{"compound": "IrSi", "space_group": "Pnma", "system": "interstitial Ir", "method": "r2SCAN meta-GGA", "remark": "this method missed its lab check on diffusion in compounds; the perfect crystal would probably distort at 0 K; the crystal distorts easily, so it may depend on the cell; may not be converged with the cell's size", "b-axis diffusion activation energy, E_f + E_m, stoichiometric crystal at 300 °C [eV]": 3.78}
{"compound": "Ni vacancy on Si-terminated fluorite NiSi2(111)", "system": "without reconstruction, thermodynamically most stable termination", "method": "DFT (PBEsol)", "remark": "the same calculation in r2SCAN missed its lab check on pure metals' adatoms; which defect holds an off-stoichiometry is unsure; a lower path may exist; a lower form of the defect may exist; this ideal face wouldn't be stable in equilibrium", "effective diffusion barrier, formation energy plus migration barrier, stoichiometric crystal at 300 °C [eV]": 2.69}